Calculated properties

RPBE gives H at the Σ5 (310)[001] symmetric tilt grain boundary in bcc W (one solute atom per 0.79 nm²) (remark: only its sign in r2SCAN was checked against measurements) a change in Griffith work of interfacial separation per solute atom (Rice-Wang, negative if embrittling), solute at the energetically preferred site on either fracture surface of -0.69 eV.

RPBE predicts that boron substituted on an Si site at the coincidence interface of tetragonal MoSi<sub>2</sub>(110) with ruthenium(0001) (one solute atom per 1.24 nm², matched at 7:19 surface cells, rotated by 4.2°, Ru strained by 1.6% and 1.3%) (remark: the same calculation in r2SCAN missed its lab check; an idealized interface, with no sites tried inside the Ru; the conductor would break within itself first) has a Rice-Wang embrittlement energy per solute atom, signed negative for embrittlers and positive for cohesion enhancers, solute ending up on the MoSi<sub>2</sub> fracture surface of 0.33 eV.

RPBE predicts that Pd at the Σ13 (510)[001] symmetric tilt grain boundary in fcc Cu (one solute atom per 0.98 nm²) (remark: only its sign in r2SCAN was checked against measurements) has a change in Griffith work of interfacial separation per solute atom (Rice-Wang, negative if embrittling), solute at the energetically preferred site on either fracture surface of 0.28 eV.

r²SCAN gives O_i at the Σ3 (111)[1-10] STGB in CsCl-type IrAl (one solute atom per 0.62 nm²) (remark: not checked against measurements; the fracture surfaces are metastable; the host has moments that may be an artifact) a change in Griffith work of interfacial separation per solute atom (Rice-Wang, negative if embrittling), solute at the energetically preferred site on either fracture surface of -1.05 eV and an areal change in separation energy caused by the solute, for the most favorable site on either fracture surface of -0.27 J m-2.

PBEsol predicts that Br at the Mo Σ3 (111) symmetric tilt GB with [1-10] tilt axis (bcc) (one solute atom per 0.69 nm²) (remark: only its sign in r2SCAN was checked against measurements) has a Rice-Wang change in cleavage work per impurity atom (negative when embrittling), impurity left in place on cleavage of -4.29 eV.

r²SCAN predicts that Sb at the Cu(111)/bcc Ta(110) coincidence interface (one solute atom per 0.78 nm², matched at 14:10 surface cells, rotated by 10.2°, Ta strained by 3.1% and -2.7%) (remark: this method missed its lab check; an idealized interface, with no sites tried inside the Ta; the conductor would break within itself first) has an effect of solute on work of separation, per solute atom, Rice-Wang (positive = cohesion-enhancing, negative = embrittling), Cu-side fracture surface carrying the solute of -1.28 eV and an areal change in interface separation energy caused by the solute, solute left on the Cu surface of -0.26 J m-2.

rev-vdW-DF2 predicts that Al in place of Ni at the Pnma NiSi(010)–2L graphene coincidence interface (one solute atom per 1.13 nm², matched at 4:21 surface cells, rotated by 12.6°, graphene strained by 2.4% and 1%) (remark: the same calculation in r2SCAN missed its lab check; an idealized interface, with no sites tried inside the graphene) has a change in ideal cleavage energy per impurity atom with the impurity staying on graphene (Rice–Wang, negative if weakening) of 2.40 eV.

RPBE gives Ta on Cu sites at the (211) twin boundary in θ-CuAl<sub>2</sub> (one solute atom per 0.74 nm²) (remark: not checked against measurements; a lower, rearranged form isn't counted; may depend strongly on the coverage) a change in Griffith work of interfacial separation per solute atom (Rice-Wang, negative if embrittling), solute at the energetically preferred site on either fracture surface of -0.02 eV.

r²SCAN gives In at the Mo(110)/TaN(0001) coincidence interface with Ta-terminated WC-type TaN (one solute atom per 1.05 nm², matched at 15:14 surface cells, rotated by 0.4°, TaN strained by 1.4% and -0.7%) (remark: this method missed its lab check; an idealized interface, with no sites tried inside the TaN; the host has moments that may be an artifact) a Rice-Wang embrittlement energy per solute atom, signed negative for embrittlers and positive for cohesion enhancers, solute ending up on the TaN fracture surface of -1.41 eV and a W<sub>sep</sub>(segregated) − W<sub>sep</sub>(clean) per unit area, solute on the TaN fracture surface of -0.21 J m-2.

r²SCAN predicts that In impurity at the coincidence interface of (110)-oriented Mo and (0001)-oriented Ru (one solute atom per 1.05 nm², matched at 15:16 surface cells, rotated by 24.7°, Ru strained by 3% and 0.9%) (remark: this method missed its lab check; an idealized interface, with no sites tried inside the Ru) has an effect of solute on work of separation, per solute atom, Rice-Wang (positive = cohesion-enhancing, negative = embrittling), Ru-side fracture surface carrying the solute of -1.34 eV and an areal change in interface separation energy caused by the solute, solute left on the Ru surface of -0.20 J m-2.

PBEsol predicts that interstitial F at the coincidence interface of tetragonal MoSi2(110) with N-terminated wurtzite AlN(000-1) (one solute atom per 0.71 nm², matched at 4:9 surface cells, rotated by 0.1°, AlN strained by -2.8% and -3.1%) (remark: the same calculation in r2SCAN missed its lab check; an idealized interface, with no sites tried inside the AlN; a lower, rearranged form isn't counted; a lower, rearranged form on a fracture surface isn't counted; the conductor would break within itself first; the fracture surfaces are metastable; includes a transfer of charge that parted faces wouldn't have) has a Rice-Wang embrittlement energy per solute atom, signed negative for embrittlers and positive for cohesion enhancers, solute ending up on the AlN fracture surface of 0.55 eV.

RPBE predicts that Zr impurity at the (11-24) symmetric tilt boundary with [1-100] tilt axis in hexagonal close-packed Ru (one solute atom per 0.65 nm²) (remark: only its sign in r2SCAN was checked against measurements) has a change in Griffith work of interfacial separation per solute atom (Rice-Wang, negative if embrittling), solute at the energetically preferred site on either fracture surface of -0.63 eV.

PBEsol gives iridium at the coincidence-lattice interface of copper (111) with the nitrogen-terminated (111) face of TiN (one solute atom per 0.66 nm², matched at 4:3 surface cells, rotated by 30°, TiN strained by -2.4% and -2.4%) (remark: the same calculation in r2SCAN missed its lab check; an idealized interface, with no sites tried inside the TiN) an effect of solute on work of separation, per solute atom, Rice-Wang (positive = cohesion-enhancing, negative = embrittling), Cu-side fracture surface carrying the solute of 0.15 eV.

PBEsol gives grain-boundary Pd in fcc Ir, S11 (113)[1-10] symmetric tilt boundary (one solute atom per 0.86 nm²) (remark: only its sign in r2SCAN was checked against measurements) a Rice-Wang change in cleavage work per impurity atom (negative when embrittling), impurity left in place on cleavage of -0.73 eV.

RPBE gives N at the Ir(111)/β-Si<sub>3</sub>N<sub>4</sub>(0001) coincidence interface (one solute atom per 1.60 nm², matched at 25:3 surface cells, rotated by 30°, Si3N4 strained by 3.2% and 3.2%) (remark: the same calculation in r2SCAN missed its lab check; an idealized interface, with no sites tried inside the Si3N4; may include a gain of the host's own; the fracture surfaces are metastable; includes a transfer of charge that parted faces wouldn't have) a Rice-Wang embrittlement energy per solute atom, signed negative for embrittlers and positive for cohesion enhancers, solute ending up on the Si<sub>3</sub>N<sub>4</sub> fracture surface of 0.74 eV.